DFT results

| Crystal | Space group | System | Method | Result |
|---|---|---|---|---|
| monoclinic As2Se3 | P21/c | Au on As's site, on the 4e site with 3 Se neighbours at a mean 2.43 Å | r²SCAN+rVV10 | distance from the Au atom to its nearest neighbour, Se (charge +2) 2.43 Å; displacement of the Au atom from the lattice site (charge +2) 1.65 Å; distance from the Au atom to its nearest neighbour, Se (charge +1) 2.47 Å; displacement of the Au atom from the lattice site (charge +1) 0.41 Å; distance from the Au atom to its nearest neighbour, Se (charge 0) 2.41 Å; displacement of the Au atom from the lattice site (charge 0) 0.96 Å |
| cristobalite-like germanium diselenide | I-42d | gold interstitial defect | DD-RSH-CAM | distance from the Au atom to its nearest neighbour, Se (charge +1) 2.60 Å; distance from the Au atom to its nearest neighbour, Se (charge 0) 2.56 Å |